DFT results

Crystal, Symmetry, Case, Theory, Remark, Electron affinity χ [eV]
InAl3Sb4 (010) surface, "Cm, #8", 11.1 Å thick film, r²SCAN, -, 4.15
In2AlPSb2 (100) surface, "I-4m2, #119", 6.6 Å thick film, r²SCAN+D4, -, 4.57
Zn2SeTe (110) surface, "I-42d, #122", 18.6 Å thick film, HSE, -, 3.53
HgSnSe (11-20) surface, "P3m1, #156", 8.3 Å thick film, GGA-PBEsol, -, 4.08
FrAuSe (100) surface, "Cmcm, #63", 7.3 Å thick film, GGA-PBEsol, -, 2.50
Sr2Sb, I4/mmm, "(100) surface, 4.9 Å film", EV93, -, 1.97
Cu2CrSe4, "I-42m, #121", "two-dimensional crystal, N = 2 layers", HISS, -, 4.43
LuScS2Br2, -, sheet, HSE, doubtful, 4.04
Mn2CoO6, -, two-dimensional crystal, GGA-PBEsol, doubtful, 7.44
NaAg2TlSe2, P-3m1, "(11-20) surface, 6.7 Å film", HSE, -, 3.70
Cd2HgTe3, Imm2, "(100) surface, 9.2 Å film", MS-B86bl, -, 3.86
SrAuBi (11-20) surface, "P6_3mc, #186", 7.2 Å thick film, r²SCAN, -, 3.65
Ge2Si5C (010) surface, "Cm, #8", 7.3 Å thick film, GGA-PBEsol, -, 4.42
Be2HgZn3S6 (100) surface, "C2, #5", 11.1 Å thick film, r²SCAN, -, 3.65
CdZn2S3 (100) surface, "Imm2, #44", 5.8 Å thick film, HISS, -, 3.28
At2Br, C2, "sheet, 3 layers", r²SCAN+D3(BJ), -, 5.09
GeSi5, Pmn21, "(010) surface, 11.6 Å film, hydrogen-capped", LDA, -, 3.92
BiSbSeTe2, -, "Sn atom occupying a Sb lattice site in a sheet, site fraction 1/7", HSE, doubtful, 4.84
Mg2Sc2MnS6, -, "slab model of the (110) surface, ≈10-Å-thick layer with the outermost S substituted by Te, indices in the ordered crystal's lattice basis", GGA-PBEsol, -, 4.50
Li4SrBi2 (11-20) surface, "R-3m, #166", 9.5 Å thick film, GGA-PBEsol, -, 3.04
Sn3S2Se4, "C2/m, #12", "two-dimensional crystal, N = 2 layers", HSE06@PBE, -, 5.02
RbAgS3, -, "(001) film, about 10 Å thick (on the ordered crystal's own axes), with Se for the outermost S", sX-LDA, -, 3.32
KMnCl3 (100) surface, "P4/mbm, #127", 10.3 Å thick film, TPSS, not the ground state, 3.98
Zr3TiO8 (010) surface, "Cmmm, #65", 10.2 Å thick film, HSE, -, 4.44